Simulation summary

Q: What does DFT-r2SCAN give for Bi$_2$Ir (P2$_1$/c, monoclinic)?
A: The shear modulus μ is 32 GPa and the Young's modulus of elasticity is 86 GPa.